Computed values

At the SevenNet-0 (machine-learned potential) level, a Mg_Ti center in ilmenite-type TiZnO3 (1 of 8 replaced) shows an energy of substitution of 5.2 eV.